Within ωB97X-D3(BJ), gaseous SiH3(OAc)⁻ (doublet, anion of: (acetato)silane) (remark: the ion is at best metastable) is found to have a min ∠H-Si-O of 91 degrees, a widest angle at silicon between Si–H and Si–O bonds of 164 degrees and a bond angle ∠(O–Si–O) of 73 degrees.